## charge-compensated Sr-doped tetragonal Hf0.75Zr0.25O2 (P42/nmc) with Sr on 6.25% of cation sites and vacancies on 3.12% of O sites, relaxed lattice parameters and positions (zero stress), one Hf23Zr7Sr2O62 SQS, no configurational averaging
r2SCAN+rVV10 results
remark: not checked against measurements; the tetragonal cell is distorted, and is tetragonal only on average
tr(ε∞)/3: 4.71

## Li2Ga (Cmcm, #63), structure optimized with r2SCAN, axes chosen so that b > a > c
r2SCAN + Boltzmann transport with a constant mean free path results
remark: not checked against measurements
transverse orbital magnetoresistance ratio averaged over three axes for field times mean free path of 100 T nm: 1.1 %
transverse orbital magnetoresistance ratio averaged over three axes for field times mean free path of 1000 T nm: 22 %
longitudinal orbital magnetoresistance Δρ/ρ at Bℓ = 100 T nm, averaged over three axes: 0.19 %
longitudinal orbital magnetoresistance Δρ/ρ at Bℓ = 1000 T nm, averaged over three axes: 6.7 %